DFT results

We ran HSE06 on alphaII-VO(PO4) and found that its theoretical least direct gap is 3.37 eV.

We ran HSE06 on K2NaLu3O6 (C2/m, no. 12) and found that its theoretical least direct gap is 5.28 eV.

We ran HSE06 on TiOF (P21/c, no. 14) and found that its theoretical least direct gap is 1.70 eV.

When YGeCl5 (P21/m) is calculated with HSE06, the theoretical least direct gap is 5.01 eV.

We ran r2SCAN+rVV10 on LaLuSe3 (Cmcm, no. 63) and found that its theoretical least direct gap is 1.25 eV.

We ran r2SCAN on RaCaSbH (P4/nmm, no. 129) and found that its theoretical least direct gap is 1.07 eV.

When Cs6LaSc(AsO4)4 (C2/m, no. 12) is calculated with r2SCAN, the theoretical least direct gap is 4.44 eV.

We ran r2SCAN on Cu3I2Cl (C2/m, no. 12) and found that its theoretical least direct gap is 2.07 eV.

When Cs2LiScCl6 (P-3m1, no. 164) is calculated with HSE06, the theoretical least direct gap is 5.47 eV.

When Ba3Cu2H8 (R-3m, no. 166) is calculated with HSE06, the theoretical least direct gap is 3.16 eV.

We ran HSE06+D3 on LuOI (P4/nmm) and found that its theoretical least direct gap is 4.47 eV, its density is 8.11 g/cm³ and its energy above competing phases is -123 meV/atom.

When zinc-blende BePo is calculated with HSE06, the theoretical least direct gap is 2.52 eV.

We ran HSE06 on MgTiN2 (R-3m, no. 166) and found that its theoretical least direct gap is 2.57 eV.

We ran r2SCAN on SrCaSiSe2S2 (Pnma) and found that its theoretical least direct gap is 3.09 eV.

When PbHg2Cl8 (C2/m) is calculated with HSE06+D3, the theoretical least direct gap is 2.40 eV, the density is 4.89 g/cm³ and the energy above competing phases is 92 meV/atom.

We ran r2SCAN on LiZn(CO3)(OH) (Pmn21, no. 31) and found that its theoretical least direct gap is 4.51 eV.

We ran r2SCAN on YInSe2 (P63/mmc) and found that its theoretical least direct gap is 2.12 eV.

When CuBeSeI (P-4m2, no. 115) is calculated with HSE06, the theoretical least direct gap is 2.53 eV.

When CsNaBe2P2 (P-3m1, no. 164) is calculated with BEEF-vdW, the theoretical least direct gap is 1.28 eV.

When TlNbO4 (P2/c, no. 13) is calculated with r2SCAN+rVV10, the theoretical least direct gap is 2.79 eV.

When ThSnI6 (P-31c, no. 163) is calculated with HSE06, the theoretical least direct gap is 2.64 eV.

We ran HSE06+D3 on Be2Al3As3I4 (C2221, no. 20) and found that its theoretical least direct gap is 2.55 eV, its density is 4.41 g/cm³ and its energy above competing phases is 30 meV/atom.

When Si2As2S (Cc, no. 9) is calculated with HSE06, the theoretical least direct gap is 2.21 eV.

We ran HSE06 on Ba2PI (R-3m, no. 166) and found that its theoretical least direct gap is 1.92 eV.

We ran r2SCAN on BaSrCaF6 (P3m1, no. 156) and found that its theoretical least direct gap is 7.41 eV.

When SrCN2 (I4/mcm, no. 140) is calculated with r2SCAN+rVV10, the theoretical least direct gap is 3.66 eV.

When CaSiSe3 (P-1, no. 2) is calculated with r2SCAN, the theoretical least direct gap is 2.63 eV.

When KNO2 (Imm2, no. 44) is calculated with HSE06, the theoretical least direct gap is 4.62 eV.

We ran r2SCAN+rVV10 on Cd(IO3)2 (C2/c, no. 15) and found that its theoretical least direct gap is 3.42 eV.

We ran HSE06 on Cs4RbF5 (I4/m, no. 87) and found that its theoretical least direct gap is 7.40 eV.

We ran HSE06 on PbThTe3 (Pnma, no. 62) and found that its theoretical least direct gap is 1.19 eV.

We ran HSE06 on Sr2FeH6 (Fm-3m, no. 225) and found that its theoretical least direct gap is 3.78 eV.